DFT results

Crystal	Case	Theory	Remark	Result
decomposition of adsorbed Ni(cyclo[C(CHCH3)CHCHCHCH]) to an adsorbed nickel atom and adsorbed cyclo[C(CHCH3)CHCHCHCH] on the silicon-terminated (111) surface of NiSi2	-	harmonic transition-state theory on r²SCAN+rVV10//rev-vdW-DF2	the same calculation in rev-vdW-DF2 missed its lab check on barriers; a bond is so stretched that an adsorbate may be little more than its pieces	decadic logarithm of the forward rate coefficient in s⁻¹ at 200 °C 11.4; decadic logarithm of the forward rate coefficient in s⁻¹ at 300 °C 11.6; decadic logarithm of the forward rate coefficient in s⁻¹ at 400 °C 11.7
H loss from cyclo[CH2CH2CH2CH2CH2]* to the surface, giving cyclo[CH2CH2CH2CH2CH]* + H*, on N/Ti-terminated TiN(100)	-	harmonic transition-state theory on r²SCAN+rVV10//rev-vdW-DF2	the same calculation in rev-vdW-DF2 missed its lab check on barriers	decadic logarithm of the forward rate coefficient in s⁻¹ at 200 °C -1.8; decadic logarithm of the forward rate coefficient in s⁻¹ at 300 °C 0.5; decadic logarithm of the forward rate coefficient in s⁻¹ at 400 °C 2.1; log10 of the reverse rate constant in s⁻¹ at 300 °C, per site at unit coverages 6.9; reactive sticking coefficient at 300 °C (log10) -10.9
surface reaction Ta(CH3O)2* + H* → Ta(CH3O)* + CH3OH* on the Al-terminated Al3Ta(110) surface	-	harmonic transition-state theory on r²SCAN+rVV10//rev-vdW-DF2	the same calculation in rev-vdW-DF2 missed its lab check on barriers; the saddle is only one stage's, and another may be higher; DFT didn't follow the whole path	log10 of the site-normalized forward rate constant in s⁻¹ at unit coverages, 200 °C -4.5; log10 of the site-normalized forward rate constant in s⁻¹ at unit coverages, 300 °C -1.3; log10 of the site-normalized forward rate constant in s⁻¹ at unit coverages, 400 °C 1.0; log10 of the reverse rate constant in s⁻¹ at 300 °C, per site at unit coverages 8.1
decomposition of adsorbed Ru(CO)2 to adsorbed Ru(CO) and adsorbed CO on the Ru(10-15) surface	-	harmonic transition-state theory on r²SCAN+rVV10//rev-vdW-DF2	the same calculation in rev-vdW-DF2 missed its lab check on barriers	decadic logarithm of the forward rate coefficient in s⁻¹ at 200 °C 12.1; decadic logarithm of the forward rate coefficient in s⁻¹ at 300 °C 12.2; decadic logarithm of the forward rate coefficient in s⁻¹ at 400 °C 12.2; log10 of the reverse rate constant in s⁻¹ at 300 °C, per site at unit coverages 10.3
reaction between adsorbed Si2H6 and one fluorine adatom giving surface-bound SiH3SiH2 and HF on the Si-terminated (011) face of MnP-structured RhSi (axes chosen so that b < a < c)	-	harmonic transition-state theory on r²SCAN+rVV10//rev-vdW-DF2	the same calculation in rev-vdW-DF2 missed its lab check on barriers; the barrier may be far too high, as the path may not begin at the reactant's lowest pose; probably too high; only an estimate, as no saddle converged	log10 of the site-normalized forward rate constant in s⁻¹ at unit coverages, 200 °C 2.0; log10 of the site-normalized forward rate constant in s⁻¹ at unit coverages, 300 °C 4.4; log10 of the site-normalized forward rate constant in s⁻¹ at unit coverages, 400 °C 6.1
Cl-elimination step SiCl3OCH(CH2N(CH3)2)(CH3)(ad) → SiCl2OCH(CH2N(CH3)2)(CH3)(ad) + Cl(ad) on the Ni termination of δ-Ni2Si(100) (axis convention b < a < c)	-	harmonic transition-state theory on r²SCAN+rVV10//rev-vdW-DF2	the same calculation in rev-vdW-DF2 missed its lab check on barriers; it probably has a faster way to split; DFT didn't follow the whole path	decadic logarithm of the forward rate coefficient in s⁻¹ at 200 °C 9.1; decadic logarithm of the forward rate coefficient in s⁻¹ at 300 °C 9.6; decadic logarithm of the forward rate coefficient in s⁻¹ at 400 °C 10.0; log10 of the reverse rate constant in s⁻¹ at 300 °C, per site at unit coverages -3.7; reactive sticking coefficient at 300 °C (log10) 0.0
decomposition of adsorbed Rh(C2H5)Cl2 to adsorbed RhCl2 and adsorbed C2H5 on the Rh(111) surface	-	harmonic transition-state theory on rev-vdW-DF2	this method missed its lab check on barriers	decadic logarithm of the forward rate coefficient in s⁻¹ at 200 °C 7.0; decadic logarithm of the forward rate coefficient in s⁻¹ at 300 °C 7.9; decadic logarithm of the forward rate coefficient in s⁻¹ at 400 °C 8.6; log10 of the reverse rate constant in s⁻¹ at 300 °C, per site at unit coverages 7.2
elementary step CH3CHC* + * → CH2CHC* + H* on Ni(111)	-	harmonic transition-state theory on RPBE//rev-vdW-DF2	-	decadic logarithm of the forward rate coefficient in s⁻¹ at 200 °C 2.7; decadic logarithm of the forward rate coefficient in s⁻¹ at 300 °C 4.5; decadic logarithm of the forward rate coefficient in s⁻¹ at 400 °C 5.7; log10 of the reverse rate constant in s⁻¹ at 300 °C, per site at unit coverages 7.8
reaction cyclo[CH2CH2CHCHCH]* → CpH* + H* on Si-terminated TiSi(210) (axes b < c < a)	-	harmonic transition-state theory on r²SCAN+rVV10//rev-vdW-DF2	the same calculation in rev-vdW-DF2 missed its lab check on barriers	decadic logarithm of the forward rate coefficient in s⁻¹ at 200 °C 6.6; decadic logarithm of the forward rate coefficient in s⁻¹ at 300 °C 7.6; decadic logarithm of the forward rate coefficient in s⁻¹ at 400 °C 8.4; log10 of the reverse rate constant in s⁻¹ at 300 °C, per site at unit coverages 8.8
reaction H2* → 2 H* on Mo(110) precovered with 1.1 PhEt per nm²	1.75 nm² cell, PhEt: ethylbenzene	harmonic transition-state theory on rev-vdW-DF2	this method missed its lab check on clean surfaces' barriers; it may split as it lands	decadic logarithm of the forward rate coefficient in s⁻¹ at 200 °C 13.0; decadic logarithm of the forward rate coefficient in s⁻¹ at 300 °C 13.1; decadic logarithm of the forward rate coefficient in s⁻¹ at 400 °C 13.1
the reaction Al(CH3CH(CH2)CH3)(EtCp)* → Al(EtCp)* + CH3CH(CH2)CH3* on Al/Co-terminated CoAl(110)	-	harmonic transition-state theory on r²SCAN+rVV10//rev-vdW-DF2	the same calculation in rev-vdW-DF2 missed its lab check on barriers; the program warned about an electronic state; the slab's lower magnetic state isn't used	decadic logarithm of the forward rate coefficient in s⁻¹ at 200 °C 3.1; decadic logarithm of the forward rate coefficient in s⁻¹ at 300 °C 4.6; decadic logarithm of the forward rate coefficient in s⁻¹ at 400 °C 5.7
SiCl_ads + H_ads -> HCl_ads + Si_ads on t-MoSi2(112) (Si-terminated)	-	harmonic transition-state theory on r²SCAN+rVV10//rev-vdW-DF2	the same calculation in rev-vdW-DF2 missed its lab check on barriers; the surface itself rearranges	log10 of the site-normalized forward rate constant in s⁻¹ at unit coverages, 200 °C -4.9; log10 of the site-normalized forward rate constant in s⁻¹ at unit coverages, 300 °C -1.7; log10 of the site-normalized forward rate constant in s⁻¹ at unit coverages, 400 °C 0.5; log10 of the reverse rate constant in s⁻¹ at 300 °C, per site at unit coverages 8.9